Calculated properties

a collision-limit estimate on ωB97M(2)//PBE0-D3(BJ) gives the gas-phase reaction SePhCl → SeCl + Ph (remark: not checked against measurements) a common logarithm of an upper bound on the high-pressure-limit rate constant in s⁻¹ at 200 °C of -16.4, a common logarithm of an upper bound on the high-pressure-limit rate constant in s⁻¹ at 300 °C of -10.4 and a common logarithm of an upper bound on the high-pressure-limit rate constant in s⁻¹ at 400 °C of -6.1.
a collision-limit estimate on PBE0-D3(BJ) gives the gas-phase reaction InF(OH)2 → InF(OH) + OH (remark: not checked against measurements) a common logarithm of an upper bound on the high-pressure-limit rate constant in s⁻¹ at 200 °C of -17.8, a common logarithm of an upper bound on the high-pressure-limit rate constant in s⁻¹ at 300 °C of -11.5 and a common logarithm of an upper bound on the high-pressure-limit rate constant in s⁻¹ at 400 °C of -7.1.